First-principles data

Calculations on the solute Si on the (111) surface of Rh (Fm-3m) (unreconstructed, with the B step (close-packed, with a triangular microfacet), on the vicinal (332) surface with terraces 12.3 Å wide, one Si per 8.0 Å of step) with r²SCAN+rVV10 on rescaled PBEsol geometries (remark: this method missed its lab check; run without spin, though the metal is nearly magnetic) yield a step binding energy (most stable step site vs. most stable terrace site, positive if the step is favored) of 0.42 eV, a ΔE_step per unit step length (Si, terrace → step) of -53 meV/Å, a log10 of the step-to-terrace site occupancy ratio (most stable site of each, dilute Boltzmann estimate at 25 °C) of 7.2, a log10 of the step-to-terrace site occupancy ratio (most stable site of each, dilute Boltzmann estimate at 200 °C) of 4.5 and a log10 of the step-to-terrace site occupancy ratio (most stable site of each, dilute Boltzmann estimate at 400 °C) of 3.2.
With PBEsol, we obtain for atomic F_ads on the (110) face of cubic tungsten (Im-3m, no. 229) (unreconstructed vicinal (5 4 -1) surface, steps along [1-11], terrace width 11.6 Å, one F atom per 8.2 Å of step length) (remark: the same calculation in r2SCAN+rVV10 missed its lab check) a step binding energy (most stable step site vs. most stable terrace site, positive if the step is favored) of 0.88 eV, a ΔE_step per unit step length (F, terrace → step) of -107 meV/Å, a log10 of the step-to-terrace site occupancy ratio (most stable site of each, dilute Boltzmann estimate at 25 °C) of 14.9, a log10 of the step-to-terrace site occupancy ratio (most stable site of each, dilute Boltzmann estimate at 200 °C) of 9.4 and a log10 of the step-to-terrace site occupancy ratio (most stable site of each, dilute Boltzmann estimate at 400 °C) of 6.6.
With RPBE on rescaled PBEsol geometries, we obtain for a foreign Ge atom on the (111) crystal face of cubic copper (Fm-3m, no. 225) (unreconstructed stepped (332) surface with 11.7 Å wide terraces separated by close-packed, {111}-microfaceted B steps, one Ge every 7.6 Å along the step direction) (remark: the same calculation in r2SCAN+rVV10 missed its lab check; sensitive to the k-mesh) a step binding energy (most stable step site vs. most stable terrace site, positive if the step is favored) of 0.15 eV, a ΔE_step per unit step length (Ge, terrace → step) of -19 meV/Å, a log10 of the step-to-terrace site occupancy ratio (most stable site of each, dilute Boltzmann estimate at 25 °C) of 2.5, a log10 of the step-to-terrace site occupancy ratio (most stable site of each, dilute Boltzmann estimate at 200 °C) of 1.5 and a log10 of the step-to-terrace site occupancy ratio (most stable site of each, dilute Boltzmann estimate at 400 °C) of 1.1.
With LDA on rescaled PBEsol geometries, we obtain for a foreign Fe atom on the (111) crystal face of cubic platinum (Fm-3m, no. 225) (unreconstructed stepped (332) surface with 12.8 Å wide terraces separated by close-packed, {111}-microfaceted B steps, one Fe every 8.3 Å along the step direction) (remark: the same calculation in r2SCAN+rVV10 missed its lab check) a step binding energy (most stable step site vs. most stable terrace site, positive if the step is favored) of 0.06 eV, a ΔE_step per unit step length (Fe, terrace → step) of -8 meV/Å, a log10 of the step-to-terrace site occupancy ratio (most stable site of each, dilute Boltzmann estimate at 25 °C) of 1.1, a log10 of the step-to-terrace site occupancy ratio (most stable site of each, dilute Boltzmann estimate at 200 °C) of 0.7 and a log10 of the step-to-terrace site occupancy ratio (most stable site of each, dilute Boltzmann estimate at 400 °C) of 0.5.